Computed values

| Formula | Symmetry | System | Theory | avg. NN distance r_NN [Å] | ⟨d⟩ from the Au site to its 4 NNs [Å] |
|---|---|---|---|---|---|
| AuHg2AlS4 | No. 121 | with the lattice vectors of AgHg2AlS4 | HSE06 | 2.384 | 2.558 |